Calculated properties

Crystal	Space group	Theory	Computed derivative of the smallest direct bandgap with respect to ln V [eV]
HfPbBa2O6	R-3	r²SCAN	-10.46